DFT results

- Cu2Sb-type MnAlGe [P4/nmm], (001) surface, 5.8 Å film: GGA-PBEsol maximum local spin moment 2.106 μ_B
- ScBi2FeO6 [R3]: r²SCAN (remark: not the ground state) maximum local spin moment 3.869 μ_B
- β-Si3N4, neutral vacancy on the Si sublattice, 28-site supercell: r²SCAN (remark: doubtful) maximum local spin moment 0.689 μ_B
- CrBr3 [R-3], sheet, 1 layer: TPSS maximum local spin moment 2.934 μ_B
- CoTa2O6 [C2/m]: GGA-PBEsol maximum local spin moment 2.449 μ_B
- CrGaS2Br2 [Pmm2], 2D slab, number of layers: 2: GGA-PBE maximum local spin moment 3.212 μ_B
- ZrCoBi [F-43m], neutral Zr-on-Co antisite defect, 24-site supercell: r²SCAN maximum local spin moment 1.238 μ_B
- perovskite RbMnF3: GGA-PBEsol maximum local spin moment 4.377 μ_B